Simulation summary

A substitutional Ca impurity at the Sn site (Ca_Sn) in ilmenite cadmium metastannate (space group R-3) (1 in 8) was studied in vdW-DF (remark: doubtful: it includes the strain energy of another functional's geometry), where its ΔE_sub equals 0.03 eV.
Within r²SCAN50, a neutral Sb-on-In antisite in InAlPSb (space group Pmc21) (32-atom cell) is found to have a computed largest eigenvalue gap in the neighborhood of the Fermi level of 2.766 eV and a computed energy separation between the highest filled and lowest empty states of 2.766 eV.
Within r2SCAN, a substitutional Zn impurity at the In site (Zn_In) (site 1 of 2) in Al4In2N5As (space group P3m1) (1 in 6) is found to have an a-axis length of 3.327 Å, a cell length c of 16.97 Å, an average of the 4 shortest interatomic distances from the doping site of 2.034 Å and a change in average atomic volume of -2.028 %.
IrHf2 (space group I4/mmm) was studied in LDA (remark: doubtful: it includes the strain energy of another functional's geometry), where its ΔH_f equals -0.69 eV per atom.
Within r²SCAN+D3(BJ), a substitutional As impurity at the S site (As_S) (next to 2 Mo and 1 W) in MoTiW2S8 (space group Pmm2) (1 in 32) is found to have an a-axis length of 3.204 Å, a cell parameter along the b axis of 12.17 Å, a cell length c of 5.594 Å, an average of the 3 shortest interatomic distances from the doping site of 2.529 Å and a change in average atomic volume of 0.241 %.
Ni substituting for Al (site 2 of 3) in GaAl5P6 (space group R3) (1 in 20) was studied in PBEsol (remark: doubtful: the moment doesn't fit the electron count, so bands are partly filled on this k-mesh), where its total magnetic moment per cell equals 2.5 Bohr magnetons and its maximum spin magnetic moment on a single atom equals 0.955 Bohr magnetons.
The (101) facet of copper sulfate (space group P-42c) (7.9 Å film) was studied in HSE06, where its E_vac − E_CBM equals 5.76 eV.
A film, in (110) orientation, of BiRu2Sc (about 9 Å thick, with Fe for the outermost Ru) was studied in HSE06, where its computed energy gap equals 0.00 eV.
A neutral vacant H site (Va_H) in KPO2H2 (space group C2/c) (24-atom cell, from the pure elements) was studied in HSE06, where its formation energy E_f equals 1.50 eV.
Within HSE06, the (110) surface of MgZnTe2 (space group I-42d) (11.1 Å film) is found to have a computed energy gap of 2.94 eV.
Within r²SCAN+SOC, a substitutional Ge impurity at the Al site (Ge_Al) in cubic AlPt3 (1 in 8) is found to have an electronic density of states near the Fermi level (within about 0.4 eV) of 0.529 states/eV per atom.
Neutral H in an interstitial position (H_i) in HgAcO6I (space group P312) (27-atom cell, from the pure elements) was studied in SevenNet-0 (machine-learned potential), where its formation energy E_f equals 1.58 eV.